DFT results

## monoclinic HfO2, N–In complex (N_O–In_Hf), charge -1, spin 1/2, on the O site with 3 Hf at a mean 2.08 Å, about C1 symmetry, nucleus: Hf with 6 O at 2.04 to 2.25 Å and 1 N at 2.16 Å, 2.16 Å from the atom with the most spin
PBEsol on HSE06 geometries results
remark: this charge is never the stable one; the isotropic part lacks core polarization
Hf-177 isotropic HFCC: -21.1 MHz
dipolar ¹⁷⁷Hf hyperfine coupling constant T (A∥ = a_iso + 2T): -0.46 MHz

## ordered Hf0.5Zr0.5O2 (space group Pc), Ag replacing Hf (Ag_Hf), polar orthorhombic phase, Hf and Zr in alternate (001) planes, charge 0, spin 1/2, about C1 symmetry, nucleus: Hf with 7 O at 2.09 to 2.25 Å, 3.79 Å from the atom with the most spin
DD-PBE0 on HSE06 geometries results
remark: hardly checked against measurements for such a metal; the isotropic part lacks core polarization
Hf-177 isotropic HFCC: -8.14 MHz
dipolar ¹⁷⁷Hf hyperfine coupling constant T (A∥ = a_iso + 2T): 0.87 MHz